Calculated properties

compound  space group  system  experimental value  functional  remark  result
InGaZnO4  R3m  -  -  PBE  -  mean atomic volume 12.2 Å3/atom
Cd2Zn6S5Se3  P3m1  -  -  PBEsol  -  mean atomic volume 21.7 Å3/atom
FeCo6Pt7  P4/mmm  at a pressure of 10 GPa  -  optB88-vdW  -  magnetic moment 1.15 μ_B/atom
alpha-BaSnP2O8  -  -  -  PBEsol  doubtful  harmonic mean of the directional hole effective masses 2.326 mₑ
CdZnTe2  R3m  -3.6% biaxial strain in the (0001) plane, other dimensions held  -  PBE+D3  -  m_e* 0.08 mₑ
HfTi3Si4  Pmmm  +2.25% shear strain between [001] and [100]  -  PBEsol  -  mean density of states in a window of roughly ±0.2 eV centred on E_F 0.562 states/eV per atom; E_strained − E_unstrained 3.607 meV/atom; shear component of the stress tensor 3.475 GPa
ZrTaNb2N4  R-3m  at a pressure of 4 GPa  -  PBEsol  -  unit-cell parameter a 3.113 Å; unit-cell edge length c 30.47 Å; mass per unit volume 10.02 g/cm3; avg. NN distance r_NN 2.183 Å; shortest bond length from N to its first coordination sphere 2.160 Å; longest center-to-vertex distance in the N coordination polyhedron 2.236 Å
niobium(IV) sulfide  P-3m1  -  -  optB88-vdW  -  mean atomic volume 19.7 Å3/atom
ordered Ge0.25Si0.75  Pmn21  biaxially strained by +1.5% in the (001) plane  -  HSE06@PBE  doubtful: the step to a band edge, which was taken from another method's bands, may not hold here  calculated minimum vertical band gap 0.945 eV
NbWTe4  P-3m1  -  -  rev-vdW-DF2  -  mass per unit volume 8.362 g/cm3; avg. NN distance r_NN 2.770 Å; unit-cell parameter a 3.598 Å; unit-cell edge length c 27.89 Å; average nearest-neighbor distance at the 3-coordinate Te site 2.771 Å
InGa2SbBi2  P3m1  -  -  PBEsol  -  mean density of states in a window of roughly ±0.2 eV centred on E_F 0.073 states/eV per atom
germanium(IV) oxide  C2/c  -  GeO2 (amorphous): formation enthalpy -128.3 kcal/mol (298 K, glass)  MACE-MPA-0 (machine-learned potential)  -  ΔE_f -1.77 eV per atom